First-principles data

Al₇P₃Bi₂Sb₂ [R3m, rhombohedral] / r2SCAN meta-GGA / enthalpy of formation -0.29 eV atom⁻¹
HfTiMoPd [P4mm, tetragonal] / HSE06 hybrid DFT / enthalpy of formation -0.46 eV atom⁻¹
BaAg2SiSe4 [I-42m] / HSE06 hybrid DFT / enthalpy of formation -0.93 eV atom⁻¹
La₂CoSn [R3m, rhombohedral] / r2SCAN meta-GGA / enthalpy of formation -0.26 eV atom⁻¹
Ag₂HgGeTe₄ [I4̄2m, tetragonal] / HSE06 hybrid DFT / enthalpy of formation -0.19 eV atom⁻¹
In₃Se₂S₂ [C2/m, monoclinic] / r2SCAN+D3(BJ) / enthalpy of formation -0.72 eV atom⁻¹
Ca₂ZnAs₂ [Cmc2₁, orthorhombic] / r2SCAN meta-GGA / enthalpy of formation -1.17 eV atom⁻¹
Ga₃PAs₂ [I4/mmm, tetragonal] / MACE-MPA-0 (machine-learned potential) / enthalpy of formation -0.06 eV atom⁻¹